Calculated properties

| Crystal | System | Theory | Remark | Specific surface energy (mean of both faces) [J m⁻²] | E − E(bulk monoclinic P21/c) [meV per cation] |
|---|---|---|---|---|---|
| substrate-free film comprising 8 (111) cation planes of the cubic HfO$_{2}$ crystal (P-43m) | adsorbate-free, no symmetry breaking allowed | one-shot HSE06 on r2SCAN+rVV10 orbitals and geometries | not checked against measurements; keeps its phase only while its symmetry is held | 1.12 | 378.8 |